First-principles data

With optB88-vdW//rev-vdW-DF2, we obtain for H2O2* → 2 OH* on Cl-precovered Rh(111) (6.0 Cl/nm²) (simulation cell of 1.01 nm² in the surface plane) (remark: the same calculation in rev-vdW-DF2 missed its lab check on clean surfaces' barriers; the saddle has no imaginary mode on a rigid slab; the saddle is mainly another motion than the bond's breaking) a reverse reaction barrier with respect to separately adsorbed products of 2.26 eV.